Simulation summary

ZnCl2, sheet
functional: HSE06 hybrid DFT
computed minimum direct energy gap: 6.303 eV

Mg5Cd3S8 [P-42m]
functional: GGA-PBEsol
enthalpy of formation: -1.12 eV atom⁻¹

triclinic CdVAsO6 [P-1]
functional: PET-MAD-S 1.6 (machine-learned potential)
mean atomic volume: 12.0 Å^3/atom

orthorhombic CsGeI2Br [Pmmm], -1% uniaxial strain parallel to [100]
functional: GLLB-SC
computed minimum direct energy gap: 2.913 eV

ZrSi4C3Ge2 [P3m1]
functional: DFT-LDA
remark: doubtful: it includes the strain energy of another functional's geometry
enthalpy of formation: 0.08 eV atom⁻¹

rhombohedral YAl3O6 [R3], -2.4% uniaxial strain parallel to [0001]
functional: DFT-LDA
average lateral strain: 0.473 %

CrMoO6 [P4/mmm]
functional: PET-OMat-S (machine-learned potential)
remark: without LO-TO splitting
maximum zone-center phonon frequency (no LO-TO splitting): 675 cm^-1

tetragonal Pb3SnS4 [P4/mmm]
functional: GGA-PBEsol
enthalpy of formation: -0.52 eV atom⁻¹

HfZr3Se8 [P-3m1], +0.5% biaxial strain in the (0001) plane
functional: MACE-MPA-0+D3(BJ) (machine-learned potential)
elastic strain energy: 0.467 meV/atom
mean in-plane stress σ∥ (positive = tensile): 0.605 GPa

monoclinic Ba2SrTi3O9 [Pm], (001) biaxial strain, ε = -2.4%
functional: GGA-PBEsol
computed band gap: 1.88 eV

WMoO6, sheet, +0.8% biaxial strain in its plane
functional: HSE06@PBE
remark: doubtful
valence band maximum below the vacuum level: 9.31 eV

CuAu-I ordered InGaAs2 [P-4m2]
functional: PET-MAD-S 1.6+D3(BJ) (machine-learned potential)
mean atomic volume: 25.2 Å^3/atom

HfVO4 [Cmmm]
functional: WC
remark: doubtful: it includes the strain energy of another functional's geometry
enthalpy of formation: -2.98 eV atom⁻¹

orthorhombic InAuO [Cmme]
functional: BLYP
remark: doubtful
near-Fermi-level density of states (DOS, window half-width ≈ 0.2 eV): 0.061 states/eV per atom

SnCdSeTe [P4/mmm]
functional: PET-MAD-S 1.6 (machine-learned potential)
elastic stiffness constant C44: 17.55 GPa
Poisson's ratio (Hill): 0.282
longitudinal sound velocity vl (polycrystalline): 3.597 km s⁻¹
transverse wave speed cT in a polycrystalline solid: 1.982 km s⁻¹
Debye temperature ΘD from the average sound velocity: 217.5 K

orthorhombic Ag2Au2SSe [Amm2]
functional: PW91
remark: doubtful: it relaxed to a cell whose proportions differ from the given one's by over 8%
enthalpy of formation: 0.08 eV atom⁻¹